Calculated properties

formula & symmetry & case & functional & ⟨d(H–C)⟩ (defect H, 2 neighbors, 96-site cell, 1 k-point) [Å] \\
\hline
C & Fd-3m & Ge on C's site next to interstitial H, charge +1, C1 symmetry & HSE06 at r2SCAN's lattice & 1.146 \\